DFT results

* BaZnO2 (Pnma), (100) surface, 6.0 Å film: PBEsol+D3(BJ) (remark: doubtful: it includes the strain energy of another functional's geometry) surface energy per unit area 1.30 J m⁻²